Simulation summary

LAK run on Ca₂RhO₄ (space group I4/mmm) finished: formation energy = -2.2 eV/atom
optB86b-vdW run on LaIrIn2 (space group Cmcm) (remark: doubtful: it includes the strain energy of another functional's geometry) finished: formation energy = -0.5 eV/atom
HSE06 run on Hf₄NiPd₇Pb₄ (space group P-43m) finished: formation energy = -0.6 eV/atom
HSE06 run on AgCd₅ (space group I4/mcm) finished: formation energy = 0.0 eV/atom
PET-OMat-S (machine-learned potential) run on Au₂CdPbS₄ (space group Pmn2₁) finished: formation energy = -0.2 eV/atom
BEEF-vdW run on CsNaTlBi (space group R3m) finished: formation energy = -0.3 eV/atom
r2SCAN run on Sn3Cd3STe5 (space group Cm) finished: formation energy = -0.4 eV/atom
RPA@PBEsol run on Mn₂FeGe (space group P4/mmm) (remark: doubtful: it includes the strain energy of another functional's geometry) finished: formation energy = -0.1 eV/atom
SevenNet-l3i5+D3(BJ) (machine-learned potential) run on CaSbO3 (space group R-3) finished: formation energy = -2.1 eV/atom
PBEsol run on Y₃AsOS₂ (space group C2/m) finished: formation energy = -2.2 eV/atom
HSE06 run on Al₅InN₂As₄ (space group P3m1) (remark: doubtful: it includes the strain energy of another functional's geometry) finished: formation energy = -0.4 eV/atom
r2SCAN run on Zr₃TiS (space group Pm-3m) finished: formation energy = -0.5 eV/atom
r2SCAN run on Ni9AuSi2 (space group P4/mmm) finished: formation energy = -0.2 eV/atom
r2SCAN run on In₃AlN₂As₂ (space group Pm) finished: formation energy = -0.2 eV/atom
PBEsol run on TiCoGe (space group Pnma) finished: formation energy = -0.7 eV/atom
SCAN run on Co₃Si (space group Pm-3m) finished: formation energy = -0.2 eV/atom
PBEsol run on BaCu2O3 (space group Cmmm) finished: formation energy = -1.3 eV/atom
MACE-MPA-0 (machine-learned potential) run on Zn₄SnS₅ (space group R-3m) finished: formation energy = -0.5 eV/atom
r2SCAN run on K₂SnAs₂ (space group Ibam) finished: formation energy = -0.5 eV/atom
vdW-DF-cx run on CaNi4Ga3 (space group R-3m) (remark: doubtful: it includes the strain energy of another functional's geometry) finished: formation energy = -0.3 eV/atom
PBEsol run on LaMn₂Al₅ (space group I4/mmm) finished: formation energy = -0.2 eV/atom
PET-OMat-S (machine-learned potential) run on TiVCr₂N₄ (space group Pmm2) finished: formation energy = -0.9 eV/atom
MS0 run on TiTaO₄ (space group P2₁/c) (remark: doubtful: it includes the strain energy of another functional's geometry) finished: formation energy = -3.1 eV/atom
r²SCAN-L run on YS2 (space group P21/c) finished: formation energy = -1.9 eV/atom